DFT results

crystal & symmetry & functional & shear modulus (Hill average) [GPa] & Young's modulus (Hill average) [GPa] & elastic constant C11 [GPa] & elastic constant C12 [GPa] & elastic constant C13 [GPa] & elastic constant C33 [GPa] \\
\hline
Mg2Ru2Sn & P4/mbm & MACE-MPA-0 (machine-learned potential) & 38.77 & 102.9 & 174.2 & 126.9 & 64.73 & 103.8 \\